Within mBEEF, a neutral Hf monovacancy (VHf) in trigonal hafnium zirconium tantalum nitride (HfZr2TaN4) (space group #156) (32-atom cell, chemical potentials of the pure elements) (remark: doubtful: it includes the strain energy of another functional's geometry) is found to have an E_f of 2.27 eV.